At the r2SCAN level, SnSiGe₂ in I4̄2d shows a lattice parameter a of 5.842 angstrom and a cell parameter along the c axis of 11.54 angstrom.

According to LDA, an atomically thin sheet of NbWS₂Te₂ in Cm (1-layer) has a calculated VBM–CBM gap of 0.00 eV.

According to PBEsol, a neutral aluminum antisite on the gallium site (Al_Ga) (site 3 of 4) in Ga₂AlP₃ in P3m1 (48 atoms per supercell) has a calculated max. energy gap near E_F of 1.427 eV and a calculated HOMO-LUMO gap of 1.427 eV.

At the r2SCAN level, SnGe4STe4 in R3m shows a calculated smallest valence-to-conduction band gap at the same k-point of 0.499 eV.

At the PET-OMAD-S (machine-learned potential) level, Si₄SnGe₃ in P4̄3m shows a cell volume per atom of 22.6 Å3/atom.

According to PBEsol, the (0001) surface of hcp Mg in P63/mmc (15.5 Å film) has a surface energy per unit area of 0.63 J m-2. Measurements on Mg (P63/mmc) find a mean surface energy of 0.79 J/m².

At the HSE06@PBE level, the (112̄0) face of SrCaF₄ in R3̄m (film 7.9 angstroms in thickness) shows a calculated smallest valence-to-conduction band gap at the same k-point of 7.632 eV.

According to PBE, a lead-for-indium substitution (Pb_In) in a sheet of InSe (site fraction 1/18) has a work function φ of 4.87 eV.

According to PBE, a neutral zirconium antisite on the titanium site (Zr_Ti) (next to 1 Hf, 3 Ti and 12 W) in HfZrTi₂W₈ in P3m1 (36-atom cell, chemical potentials of the pure elements) has a defect formation energy of -0.51 eV.

According to CHGNet 0.3.0 (machine-learned potential), the (110) face of NaC in I4₁/acd (film 4.7 angstroms in thickness) has a surface energy per unit area of 0.32 J m-2.

At the LDA level, the (010) face of GaAl₃As₄ in Cm (film 8.0 angstroms in thickness) shows a mean NN distance of 2.410 angstrom, a slab thickness between the outermost nuclei of 6.439 angstrom and a smallest interatomic separation of 2.382 angstrom.

At the PET-OMat-S (machine-learned potential) level, a neutral missing gallium atom (v_Ga) (site 2 of 3) in AlGa₃N₄ in P3m1 (32-atom cell, chemical potentials of the pure elements) shows a defect formation energy of 6.87 eV.